First-principles data

* SnGe2I6 in C2/m: r2SCAN+rVV10 5p-projected electron count per I site in the occupied bands 5.2, band center ε_5p − E_VBM of occupied I states -2.31 eV